DFT results

[HSE06 hybrid DFT] rhombohedral Bi2Se3 (R-3m), interstitial Ti (remark: this charge state isn't settled): distance from the Ti atom to its nearest neighbour, Se (charge +4) = 2.57 Å, distance from the Ti atom to its nearest neighbour, Se (charge +3) = 2.63 Å, distance from the Ti atom to its nearest neighbour, Se (charge +2) = 2.72 Å